Simulation summary

We ran r²SCAN+rVV10 on pinacolborane adsorbed on bare Cu(111) (0.88 nm² cell) and found that its shortest O–Cu distance between the molecule and the surface (O in the molecule, Cu in the surface) is 2.27 Å and its net Bader charge of the adsorbed molecule is -0.03 e.